DFT results

| crystal | symmetry | method | result |
|---|---|---|---|
| KPu4Br8 | R-3m | r²SCAN+rVV10 | nearest-neighbour Pu–Br distance 2.98 Å; nearest-neighbour K–Br distance 3.20 Å |
| Na2MnS3 | C2/m, No. 12 | r2SCAN | nearest-neighbour Mn–S distance 2.37 Å; nearest-neighbour Na–S distance 2.68 Å |
| PdAsO4 | C2/c, No. 15 | r2SCAN | nearest-neighbour As–O distance 1.69 Å; nearest-neighbour Pd–O distance 1.92 Å |
| Au3AsS3 | R3c | r2SCAN | nearest-neighbour Au–S distance 2.31 Å; nearest-neighbour As–S distance 2.32 Å |
| Ba2CmRuO6 | Fm-3m, No. 225 | r2SCAN | nearest-neighbour Ru–O distance 1.96 Å; Cm–O nearest-neighbor distance 2.27 Å; nearest-neighbour Ba–O distance 2.99 Å |
| YPd2Sn | P63/mmc, No. 194 | r2SCAN | nearest-neighbour Pd–Sn distance 2.74 Å; nearest-neighbour Y–Pd distance 3.00 Å |
| BaNiN | Pnma, No. 62 | r2SCAN | nearest-neighbour Ni–N distance 1.75 Å; nearest-neighbour Ba–N distance 2.76 Å |
| Cs2AgCuF6 | I4/mmm, No. 139 | r²SCAN+U | nearest-neighbour Cu–F distance 1.92 Å; nearest-neighbour Ag–F distance 2.05 Å; nearest-neighbour Cs–F distance 3.06 Å |
| Fr2Pt3Te4 | Fmmm, No. 69 | r²SCAN+rVV10 | nearest-neighbour Pt–Te distance 2.63 Å; NN Fr–Fr separation 4.00 Å |
| Cs2TmTe3O12 | R-3m, No. 166 | r2SCAN | nearest-neighbour Te–O distance 1.86 Å; nearest-neighbour Tm–O distance 2.19 Å; nearest-neighbour Cs–O distance 3.22 Å |
| Y3NiPd2 | P21/m, No. 11 | r2SCAN | nearest-neighbour Ni–Pd distance 2.76 Å; NN Pd–Pd separation 2.85 Å; nearest-neighbour Y–Pd distance 2.89 Å |
| Cs4P2Se9 | C2/c, No. 15 | r²SCAN+rVV10 | nearest-neighbour P–Se distance 2.16 Å; NN Se–Se separation 2.35 Å; nearest-neighbour Cs–Se distance 3.64 Å |
| V2RuRh | Amm2, No. 38 | r2SCAN | nearest-neighbour V–Rh distance 2.52 Å; nearest-neighbour V–Ru distance 2.52 Å; NN V–V separation 2.55 Å |
| Na6Ca3P4S16 | R3m, No. 160 | r2SCAN | nearest-neighbour P–S distance 2.05 Å; nearest-neighbour Na–S distance 2.75 Å; nearest-neighbour Ca–S distance 2.81 Å |
| C8H20ClLiO8 | C2/c | r²SCAN+rVV10 | nearest-neighbour H–C distance 1.09 Å; nearest-neighbour C–O distance 1.42 Å; nearest-neighbour O–Cl distance 1.44 Å; nearest-neighbour Li–O distance 2.03 Å |
| Li2HgAlF8 | Cmmm | r2SCAN | nearest-neighbour Al–F distance 1.78 Å; nearest-neighbour Li–F distance 1.96 Å; nearest-neighbour Hg–F distance 2.02 Å |
| La4As2TeS | Imma, No. 74 | r²SCAN+rVV10 | nearest-neighbour La–As distance 2.99 Å; nearest-neighbour La–S distance 3.09 Å; nearest-neighbour La–Te distance 3.19 Å |
| ZnNi2O4 | P1, No. 1 | r²SCAN+U | nearest-neighbour Ni–O distance 1.87 Å; nearest-neighbour Zn–O distance 1.94 Å |
| RuPdAl2 | Fm-3m, No. 225 | r2SCAN | nearest-neighbour Pd–Al distance 2.60 Å; nearest-neighbour Ru–Al distance 2.60 Å |
| Ge7Si9 | Pm, No. 6 | r2SCAN | NN Si–Si separation 2.35 Å; nearest-neighbour Ge–Si distance 2.39 Å |
| Ca2RhZrO6 | P21/c | r2SCAN | nearest-neighbour Rh–O distance 1.97 Å; nearest-neighbour Zr–O distance 2.06 Å; nearest-neighbour Ca–O distance 2.35 Å |
| Sr2RhSn8 | P4/mmm, No. 123 | r2SCAN | nearest-neighbour Rh–Sn distance 2.81 Å; NN Sn–Sn separation 2.98 Å; nearest-neighbour Sr–Sn distance 3.37 Å |
| CuPtTaO6 | P42nm, No. 102 | r²SCAN+U | nearest-neighbour Pt–O distance 1.95 Å; nearest-neighbour Ta–O distance 1.97 Å; nearest-neighbour Cu–O distance 1.98 Å |
| DyCoGe | Pnma | r2SCAN | nearest-neighbour Co–Ge distance 2.45 Å; nearest-neighbour Dy–Co distance 2.85 Å |
| Ba3SiAs4 | Pnma, No. 62 | r²SCAN+rVV10 | nearest-neighbour Si–As distance 2.29 Å; nearest-neighbour Ba–As distance 3.14 Å |
| CrMn2SbN | P4/mmm, No. 123 | r2SCAN | nearest-neighbour Mn–N distance 2.08 Å; nearest-neighbour Cr–N distance 2.10 Å; nearest-neighbour Cr–Sb distance 2.94 Å |
| CsCaTiBr6 | C2, No. 5 | r²SCAN+U+rVV10 | nearest-neighbour Ti–Br distance 2.59 Å; nearest-neighbour Ca–Br distance 2.86 Å; nearest-neighbour Cs–Br distance 3.56 Å |
| CuCoPdO4 | Imma, No. 74 | r²SCAN+U | nearest-neighbour Co–O distance 1.92 Å; nearest-neighbour Cu–O distance 2.01 Å; nearest-neighbour Pd–O distance 2.02 Å |
| UNpIr6 | P4/mmm, No. 123 | r2SCAN | NN Ir–Ir separation 2.81 Å; nearest-neighbour U–Ir distance 2.81 Å; nearest-neighbour Np–Ir distance 2.85 Å |
| MnPtTe4 | C2/m, No. 12 | r²SCAN+rVV10 | nearest-neighbour Pt–Te distance 2.69 Å; nearest-neighbour Mn–Te distance 2.73 Å |
| CrMnCoSi | F-43m, No. 216 | r2SCAN | nearest-neighbour Cr–Mn distance 2.48 Å; nearest-neighbour Cr–Si distance 2.48 Å; nearest-neighbour Mn–Co distance 2.48 Å |
| CaBiTaO6 | P-31c, No. 163 | r2SCAN | nearest-neighbour Ta–O distance 2.00 Å; nearest-neighbour Bi–O distance 2.10 Å; nearest-neighbour Ca–O distance 2.42 Å |